{"compound": "GeSiS₄ (100) surface", "space_group": "I-4, no. 82", "method": "r2SCAN+rVV10", "remark": "may be polar", "surface energy [J/m²]": 0.77}
{"compound": "α-bismuth (02-21) surface", "method": "r2SCAN meta-GGA", "remark": "perhaps lowered by a distortion", "surface energy [J/m²]": 0.29, "lab value": "Bi (phase not stated): mean surface energy = 0.501 J/m² (509 to 518 K)"}
{"compound": "Ag₂CdGeS₄ (110) surface", "space_group": "Pmn2₁, no. 31", "method": "r2SCAN meta-GGA", "surface energy [J/m²]": 0.28}
{"compound": "BaGa(BO₃)F₂ (10-12) surface", "space_group": "P6₃/m, no. 176", "method": "r2SCAN+rVV10", "surface energy [J/m²]": 0.99}